Simulation summary

diamond-cubic germanium, interstitial Zn (Zn(i)), at the chemical-potential limit giving the lowest formation energy, Δμ(Zn) = 0 eV (elemental reference) by r²SCAN with HSE06 band edges (remark: an unsure finite-size correction; a lower state may be missing; not checked against measurements) => formation energy (charge +2, Fermi level at VBM) 2.27 eV, formation energy (charge +1, Fermi level at VBM) 2.28 eV, formation energy (charge 0, Fermi level at VBM) 2.65 eV, formation energy with the Fermi level at midgap 2.65 eV
wurtzite AlN with B on 8.33% of the cation sites, (0001) film at -1% biaxial strain, one quasi-random Al44B4N48 cell by PBEsol (remark: the same calculation in r2SCAN+rVV10 missed its lab check) => ion-clamped dielectric constant perpendicular to c 4.59, high-frequency dielectric constant parallel to the c axis 4.85
gaseous Si(iPr)F3⁺, doublet, cation of: trifluoro(isopropyl)silane by ωB97X-D3(BJ) => center-to-ligand Si-C separation 2.053 Å, center-to-ligand Si-F separation 1.551 Å, C-Si-F bond angle (min.) 104 deg, largest carbon–silicon–fluorine bond angle 105 deg, θ(F–Si–F) 114 deg
bixbyite In2O3 in Ia-3, interstitial Al, charge +3, no free-carrier scattering, 1e20 defects/cm³ by PBEsol (partly with r²SCAN force constants) + T-matrix and Boltzmann transport (remark: the same calculation in r2SCAN missed its lab check on dopants that give free carriers; the defect's scattering is probably a little low) => κ_lat at 300 K with defect-induced IFC changes alone (defect mass set to zero) 8.31 W/(m·K)